Cu<sub>2</sub>O<sub>4</sub>W [P-1], at T = 300 K | r²SCAN | κ<sub>L</sub> ∥ a (within one 100 nm grain) 1.4 W/m-K | κ<sub>L</sub> ∥ b (within one 100 nm grain) 0.83 W/m-K | grain-interior phonon thermal conductivity parallel to c at 100 nm grain size 1.1 W/m-K